Simulation summary

## rhombohedral K4HgCS (#160), +2% biaxial strain in the (0001) plane, other dimensions held
HSE results
computed smallest direct gap: 0.925 eV

## hexagonal Rb5NaSe3 (rubidium sodium selenide) (#189)
PBE+D3(BJ) results
remark: doubtful: it includes the strain energy of another functional's geometry
formation energy: -0.94 eV/atom

## cubic CsW2O6 (cesium tungsten oxide) (#227), -1% biaxial strain in the (001) plane
PET-OMat-S (machine-learned potential) results
volume: 15.9 Å³/atom

## AlB5P6 (P-62m)
PBE+D3(BJ) results
lattice constant a: 5.764 Å
lattice constant c: 6.786 Å
density: 2.269 g/cm³
mean distance to the nearest neighbour: 1.895 Å
shortest distance from P to its first shell of neighbours: 1.809 Å
longest distance from P to its first shell of neighbours: 1.924 Å

## monoclinic Hf2TiMoSi4 (hafnium titanium molybdenum silicide) (#6), +1% biaxial strain in the (001) plane
r²SCAN results
density of states within about 0.2 eV of the Fermi level: 0.483 states/eV per atom
energy relative to the unstrained cell: 2.685 meV/atom
mean in-plane stress, positive in tension: 2.827 GPa

## rhombohedral LuNiFeO4 (lutetium nickel iron oxide) (#160), +3.6% biaxial strain in the (0001) plane, other dimensions held
GGA-PBE results
remark: doubtful
density of states within about 0.2 eV of the Fermi level: 0.861 states/eV per atom
spin polarisation near the Fermi level: 1.85 %
energy relative to the unstrained cell: 30.05 meV/atom

## rhombohedral MgZn4Se3Te2 (#160)
SevenNet-l3i5 (machine-learned potential) results
elastic constant C44: 17.07 GPa

## rhombohedral MoSTe (#160), +1.2% biaxial strain in the (0001) plane
rev-vdW-DF2 results
remark: without LO-TO splitting
highest zone-center phonon frequency: 394 cm-1

## tetragonal Hf2ZrTiSe8 (hafnium zirconium titanium selenide) (#111)
DFT-LDA results
lowest optical phonon at the zone centre (negative if imaginary): -45.88 cm⁻¹

## trigonal WReS2Se2 (#156)
MACE-MPA-0 (machine-learned potential) results
remark: doubtful: it includes the strain energy of another functional's geometry
formation energy: -0.41 eV/atom

## alpha-tungsten trioxide (#130), +2.4% biaxial strain in the (001) plane
r²SCAN results
mean in-plane stress, positive in tension: 3.968 GPa

## Janus SnSSe (P3m1), at 3 GPa
RPBE results
computed smallest direct gap: 1.082 eV

## MgIrAs2 (R3m)
rev-vdW-DF2 results
volume: 23.6 Å³/atom

## trigonal intermetallic IrCoNiAl3 (#156)
PET-OMat-S (machine-learned potential) results
elastic constant C44: 47.59 GPa
Poisson's ratio (Hill average): 0.365
longitudinal speed of sound in a polycrystal: 5.390 km/s
transverse speed of sound in a polycrystal: 2.485 km/s
elastic Debye temperature: 357.9 K

## rhombohedral intermetallic MnIrPt4Al2 (#166)
GGA-PBEsol results
net magnetic moment: 0.52 μB/atom

## monoclinic In4BAlAs5P (#8)
PET-OMat-S (machine-learned potential) results
elastic Debye temperature: 281.2 K

## Ni3AuCu2Sn2 (Pm), -1.2% biaxial strain in the (001) plane
GGA-PBEsol results
density of states within about 0.2 eV of the Fermi level: 0.496 states/eV per atom
energy relative to the unstrained cell: 2.363 meV/atom
mean in-plane stress, positive in tension: -1.928 GPa

## cubic MnCoNiGe (manganese cobalt nickel germanide) (#216)
rVV10 results
computed band gap: 0.00 eV

## cubic spinel cadmium indate
GGA-PBE results
lattice constant a: 9.332 Å
density: 6.638 g/cm³
mean distance to the nearest neighbour: 2.219 Å
experimental value: a = 9.167 Å (spinel), density = 6.92 g/cm³ (spinel, powder)

## WTe2 (tungsten ditelluride), two-dimensional crystal
HSE06@PBE results
computed band gap: 1.41 eV

## monoclinic TaNbO5 (tantalum niobium oxide) (#6), at 3 GPa
r²SCAN results
volume: 13.7 Å³/atom

## AlCl3 (C2/m)
r2SCAN+D3(BJ)-ATM results
remark: without LO-TO splitting
highest zone-center phonon frequency: 449 cm-1

## rhombohedral Mg2SnGeO6 (#146)
MACE-MPA-0 (machine-learned potential) results
lowest optical phonon at the zone centre (negative if imaginary): 194.8 cm⁻¹

## orthorhombic intermetallic Ir3Pt (#44)
PBEsol+SOC results
density of states within about 0.2 eV of the Fermi level: 1.379 states/eV per atom
mean Fermi velocity: 3.243 10⁵ m/s

## monoclinic Lu2SiO5 (LSO) (#14), -0.75% biaxial strain in the (001) plane
GGA-PBE results
mean electron effective mass: 0.48 m_e

## Hf4NbN5 (R-3m)
SCAN results
remark: doubtful: it includes the strain energy of another functional's geometry
formation energy: -1.79 eV/atom

## orthorhombic Cs3Cl2Br (#71), -3.6% uniaxial strain along [100], other dimensions held
GGA-PBEsol results
computed smallest direct gap: 4.597 eV

## orthorhombic YScAl2N4 (yttrium scandium aluminum nitride) (#25)
DFT-LDA results
computed smallest direct gap: 0.793 eV

## trigonal SiC (silicon carbide) (#156), +1.12% shear strain between [0001] and [1-100]
GGA-PBEsol results
static dielectric constant: 10.5
experimental value: unstrained SiC (6H, P63mc): static permittivity = 9.7 (298 K)

## Sr2TiTaO6 (P4/mmm)
r²SCAN results
density of states within about 0.2 eV of the Fermi level: 0.214 states/eV per atom

## Fe3GaN (Pm-3m)
AM05 results
remark: doubtful: a missing or small moment may come from starting with too little spin, or none
volume: 10.0 Å³/atom

## tetragonal Sr2IrNiO6 (strontium iridium nickel oxide) (#87), at 16 GPa
GGA-PBE results
remark: doubtful
change in volume: -8.986 %